First-principles data

I6LuSb (space group C2), -1% isotropic strain within the (001) plane by RS-DDH => calculated band gap 3.40 eV
magnesium cadmium mercury selenide (MgCd2Hg2Se5) (space group I-4m2), -1.2% [110] uniaxial strain by vdW-DF (remark: doubtful: the gap is so narrow that the bands may be crossed or inverted) => calculated band gap 0.11 eV
BiGaIn3P3 (space group Pmm2) by PBEsol => calculated band gap 0.00 eV
Hf6CuAg5 intermetallic (space group Cmm2) by vdW-DF-cx => calculated band gap 0.00 eV